First-principles data

HISS predicts that the (010) surface of Pb3SeTe2 (C2/c) (6.7 Å film) has a conduction band minimum below the vacuum level of 4.4 eV.
EV93 predicts that a (101) slab of CaBaAsF (about 8 Å thick (on the ordered crystal's own axes), with Pb for the outermost Ca) has a conduction band minimum below the vacuum level of 2.3 eV.
DFT (r2SCAN) predicts that the (10-10) Zn₂CdSe₃ surface (#157) (6.1 Å film) has a conduction band minimum below the vacuum level of 3.6 eV.
HISS gives a (001) slab of CuBa₂P₂O₈ (about 13 Å thick) (remark: not the ground state) a conduction band minimum below the vacuum level of 2.7 eV.